Computed values

crystal	symmetry	case	method	remark	result
BiSbSeTe2	R3m, #160	two-dimensional crystal, 1L	PBE0@PBE	doubtful	electron affinity (EA) 3.97 eV
ZnSiAsSb	R3m	(11-20) surface, 4.1 Å film	DFT (PBE)	-	E_surf 0.45 J/m2
monoclinic HfO2	P21/c	(001) surface, 10.5 Å film	DFT (PBE)	-	ionization potential (IP) 7.18 eV
YCoGa5	P4/mmm, #123	neutral Va_Co defect, vs. pure elements, 28 atoms/cell	DFT (PBE)	-	formation energy E_f 1.66 eV